First-principles data

crystal  space group  case  theory  remark  classical capture barrier from the configuration-coordinate curves (electron capture at charge +1) [eV]  classical capture barrier from the configuration-coordinate curves (hole capture at charge 0) [eV]
indium gallium zinc oxide (InGaZnO$_4$)  No. 10  Au$_{Ga}$, cation-ordered cell, M = 1 μB at charge +1, M = 0 μB at charge 0  DFT (r2SCAN)  such barriers missed their lab check, and real ones can be far lower  0.36  0.14